Computed values

r²SCAN+U+rVV10 run on rhombohedral RbFeCO6Se (10-14) (R3, No. 146) (remark: may be polar) finished: specific surface energy = 0.43 J/m2
DFT-r2SCAN run on tetragonal Cu2BaSe2 (I4/mmm, No. 139) finished: crystal density = 6.52 g/cm³, energy relative to competing phases = 28 meV per atom, cohesive energy = 4.00 eV/atom
DFT-PBEsol run on Ti4CuAu3 (Pmm2), neutral Cu vacancy, Cu-rich finished: formation energy E_f = 1.86 eV
DFT-r2SCAN run on monoclinic Ni7Ti9Ge8 (Pm, No. 6) finished: bulk modulus K = 164 GPa
vdW-DF3-opt2 run on monoclinic Sr2Pb4O2H2S5 (C2, No. 5) finished: net magnetization = 0.00 μB per atom
DFT-r2SCAN run on cubic calcium scandium silicate (110) (Ia-3d, No. 230) finished: E_vac − E_VBM = 5.64 eV
DFT-r2SCAN run on ScFeSi (Pnma) finished: E_f = -0.61 eV/atom
derived from a search for surface states (r²SCAN) run on GeO(SO4) (C2/c) finished: surface band gap as a percentage of the bulk gap at the semi-local level = 88 %
DFT-r2SCAN run on tetragonal Pt5Ni21Ta5Te10 (I4, No. 79) finished: modulus of rigidity = 42 GPa, modulus of elasticity in tension = 104 GPa
r²SCANh run on monoclinic Ta7RhLi4O22 (C2, No. 5) finished: E_f = -2.72 eV/atom
DD-r²SCANH with spin-orbit coupling run on monoclinic VCuTl2Se4 (P2/c, No. 13) finished: Eg^dir − Eg (DD-r2SCANH) = 0.26 eV
DFT-r2SCAN run on Rb9ScRh8Sn12O42 (P-1) finished: E_f = -1.68 eV/atom
DFT-r2SCAN run on TiCo7Ga16 (I4/mmm) finished: bulk modulus K = 111 GPa
DFT-r2SCAN run on monoclinic AgY15Ba32O48F16 (Cm, No. 8) finished: atomic volume = 18.6 Å³/atom
DFT-HSE06 run on rhombohedral MoSc6O12 (R-3, No. 148) finished: calculated smallest direct gap = 3.93 eV
DFT-r2SCAN run on tetragonal ScGeO (001) (P4/nmm, No. 129) finished: specific surface energy = 1.06 J/m2
HSEsol run on LiAs3O8 (P21/c) finished: calculated smallest direct gap = 3.26 eV, calculated band gap including spin-orbit coupling = 3.26 eV, crystal density = 5.62 g/cm³, energy relative to competing phases = 39 meV per atom
DFT-r2SCAN run on rhombohedral magnesium aluminate (R-3m, No. 166) finished: crystal density = 3.27 g/cm³, cohesive energy = 5.98 eV/atom; vs observed: MgAl2O4 (Fd-3m): cohesive energy 6.101 eV per atom; MgAl2O4 (spinel, Fd-3m): density 3.58 g/cm³
DFT-r2SCAN run on orthorhombic FeMn2Nb2Si (Cmcm, No. 63) finished: atomic volume = 13.6 Å³/atom
DFT-HSE06 run on tetragonal calcium indate (P4_122, No. 91) finished: calculated band gap = 3.14 eV; vs observed: CaIn2O4 (Pnma): band gap 3.2 eV (powder, approximate, RuO2-loaded photocatalyst)
DFT-r2SCAN run on orthorhombic PuNaO3 (Pnma, No. 62) finished: modulus of rigidity = 55 GPa, modulus of elasticity in tension = 138 GPa
DFT-r2SCAN run on tetragonal Zr2N (P4/mmm, No. 123) finished: E_f = -1.29 eV/atom
DFT-r2SCAN run on GdCu8Mg3Si4PTe3Se12 (Pm) finished: crystal density = 4.97 g/cm³, energy relative to competing phases = 91 meV per atom, cohesive energy = 3.69 eV/atom
DFT-r2SCAN run on orthorhombic La3CBi (Pnma, No. 62) finished: atomic volume = 28.7 Å³/atom